Simulation summary

Calculations on Nb3S4 (space group #176) with r2SCAN meta-GGA yield an unscreened plasma frequency of 1.72 eV, a Fermi-surface rms average of vF of 2.04 ×10⁵ m/s, a λ × ρ0 of 40.7 ×10⁻¹⁶ Ω m², a smallest principal plasma frequency of 0.86 eV, a maximum Drude plasma frequency of 2.73 eV and a ρ0λ along the best axis of 18.1 ×10⁻¹⁶ Ω m².
With r2SCAN meta-GGA, we obtain for Y3RhIr2Sn3 (space group P-62m) a formation energy per atom of -0.9 eV per atom.
With r2SCAN meta-GGA, we obtain for CaSc4Zn5 (space group #123) a Ca 3d partial density of states at the Fermi level per eV per Ca atom of 0.53, a Sc 3d partial density of states at the Fermi level per eV per Sc atom of 1.17 and a Zn 3d partial density of states at the Fermi level per eV per Zn atom of 0.016.
Calculations on Cs2NaScSb2 (space group Ibam) with r2SCAN+rVV10 yield a C11 of 38.5 GPa, a C12 of 14.0 GPa, a C13 of 5.8 GPa, a C22 of 31.7 GPa, a C23 of 13.8 GPa and a C33 of 45.7 GPa.
With r2SCAN+rVV10 shifted to the HSE06 gap, we obtain for C19H13N3 (space group #2) a static refractive index n(0) of 1.95, a high-frequency dielectric constant of 3.79, a RI at 589 nm of 2.06, an optical birefringence (λ → ∞) of 0.701, a birefringence at a wavelength of 589 nm of 0.891 and an optical absorption edge at 1 μm⁻¹ (direct transitions only) of 3.68 eV.
With r2SCAN meta-GGA, we obtain for Sr3InGa3 (space group #12) a nearest-neighbour spacing d(Ga–Ga) of 2.58 angstrom, a shortest In–Ga bond length of 2.86 angstrom and a shortest Sr–Ga bond length of 3.31 angstrom.
With r2SCAN shifted to the HSE06 gap + SOC, we obtain for FrPaF6 (space group #148) an optical absorption edge at 1 μm⁻¹ (direct transitions only) of 6.97 eV, a calculated E_onset − Eg of 0.72 eV, an optical absorption edge at 10 μm⁻¹ (direct transitions only) of 7.74 eV, a direct-transition absorption coefficient α(589 nm) of 0.00 per μm and a theoretical maximum power conversion efficiency of a 0.5 μm thick solar cell from direct absorption of 0.0 %.
Calculations on Bi13O20 (space group #197) with r2SCAN meta-GGA yield a shear modulus μ of 32.8 GPa, a Young's modulus (Y) of 82.6 GPa, a transverse contraction ratio of 0.26, a crystal density of 9.17 g/cm3, a bulk modulus of elasticity of 57.2 GPa and an elastic anisotropy (universal index) of 0.54.
With r2SCAN meta-GGA, we obtain for Cu5AuZn2 (space group #55) a copper 3d occupation number per atom of 9.8, a centroid of the occupied Cu 3d PDOS (EF = 0) of -3.12 eV, a gold 5d occupation number per atom of 9.7, a centroid of the occupied Au 5d PDOS (EF = 0) of -5.41 eV, a zinc 3d occupation number per atom of 10 and a centroid of the occupied Zn 3d PDOS (EF = 0) of -7.75 eV.
Calculations on La3Pd2Ge7 (space group #10) with r2SCAN meta-GGA yield a g(EF) of 0.34 per eV per atom.
With r2SCAN meta-GGA, we obtain for K2TlF3 (space group C2/m) an average Bader volume per K atom of 19.3 Å^3, an average Bader volume per Tl atom of 28.8 Å^3 and an average Bader volume per F atom of 17.0 Å^3.
With r2SCAN meta-GGA, we obtain for Nb2Mo4Zn3C3 (space group #15) a mean Bader charge on niobium atoms of 1.34 e, a mean Bader charge on molybdenum atoms of 0.73 e, a mean Bader charge on zinc atoms of -0.28 e and a mean Bader charge on carbon atoms of -1.58 e.
Calculations on VPd3Pt4 (space group C2/m) with r2SCAN meta-GGA yield a bulk resistivity times mean free path along the axis where the product is largest of 15.7 ×10⁻¹⁶ Ω m².
Calculations on ScAuP2 (space group #129) with r2SCAN meta-GGA yield an ε2 at 0.5 eV excluding the intraband (Drude) term of 22, an ε2 at 0.75 eV excluding the intraband (Drude) term of 22, an ε2 at 1 eV excluding the intraband (Drude) term of 21, an ε2 at 1.25 eV excluding the intraband (Drude) term of 20, an ε2 at 1.5 eV excluding the intraband (Drude) term of 21 and an ε2 at 2 eV excluding the intraband (Drude) term of 24.
With r2SCAN meta-GGA, we obtain for Zr4FeCu3 (space group #123) (remark: metallic, and in good metals electrons carry most of the heat) a B/G ratio of 3.31, a vl of 4.82 km s⁻¹, a transverse speed of sound of 2.24 km s⁻¹, an average speed of sound of 2.52 km s⁻¹, a ΘD of 291 K and a minimum phonon thermal conductivity of 0.78 W/(m K).
With r2SCAN+U, we obtain for V4OF11 (space group #5) a saturation magnetic polarisation Js of 0.41 T.